Simulation summary

[revTPSS] C15b Cu₄MgSn, neutral copper vacancy, 24-atom simulation cell, with respect to the elemental phases (remark: doubtful: it includes the strain energy of another functional's geometry): energy of formation = 1.37 eV
[r²SCAN] RuSiW in #157, neutral silicon vacancy (9-fold site), 27-atom simulation cell, with respect to the elemental phases: energy of formation = 2.89 eV
[PBEsol] Cd₃S₂Se in #156, neutral selenium vacancy (site 1 of 2), 36-atom simulation cell, with respect to the elemental phases (remark: doubtful: it includes the strain energy of another functional's geometry): energy of formation = 2.91 eV
[MACE-MPA-0+D3(BJ) (machine-learned potential)] wurtzite InP, neutral phosphorus vacancy, supercell of 36 atoms, under phosphorus-rich conditions: energy of formation = 1.80 eV
[vdW-DF] MoSe₄W in #187, neutral tungsten vacancy, 24-atom simulation cell, with respect to the elemental phases (remark: doubtful: it includes the strain energy of another functional's geometry): energy of formation = 3.66 eV
[PBEsol] ScGa2AlO6 in R3, neutral Ga vacancy (site 2 of 2), 40-atom cell, from the pure elements: energy of formation = 8.69 eV
[LDA] CaMgSi in Pnma, neutral Mg-on-Ca antisite, 24-atom cell, from the pure elements (remark: doubtful: it includes the strain energy of another functional's geometry): energy of formation = 1.26 eV
[r²SCAN] Ge₂Hf₃ in #127, neutral germanium vacancy, supercell of 40 atoms, under germanium-rich conditions: energy of formation = 3.44 eV
[PBE+D3] Mg4AlSb in R-3m, neutral Sb-on-Mg antisite (10-fold site), 24-atom cell, from the pure elements (remark: doubtful: it includes the strain energy of another functional's geometry): energy of formation = 0.21 eV
[PET-MAD-S 1.6 (machine-learned potential)] orthorhombic PtSi in #62, neutral native silicon interstitial, supercell of 32 atoms, under platinum-rich conditions: energy of formation = 5.30 eV
[PBE] B27 BFe, neutral iron vacancy, supercell of 32 atoms, under iron-rich conditions: energy of formation = 1.61 eV
[PBE+D3(BJ)] Hg₂O₄Si in #70, neutral mercury vacancy, 28-atom simulation cell, with respect to the elemental phases: energy of formation = 3.66 eV
[BLYP] CGe₇ in #215, neutral carbon vacancy, supercell of 32 atoms, under carbon-rich conditions (remark: doubtful: it includes the strain energy of another functional's geometry): energy of formation = -0.59 eV
[PBEsol] lautite (AsCuS), neutral native arsenic interstitial, 24-atom simulation cell, with respect to the elemental phases: energy of formation = 2.23 eV
[PBEsol] O₅Ta₂ in #65, neutral native oxygen interstitial, supercell of 28 atoms, under oxygen-rich conditions: energy of formation = 0.53 eV
[LAK] Mo₄SSe₇ in #156, neutral molybdenum vacancy (site 3 of 4), 36-atom simulation cell, with respect to the elemental phases (remark: doubtful: it includes the strain energy of another functional's geometry): energy of formation = 5.50 eV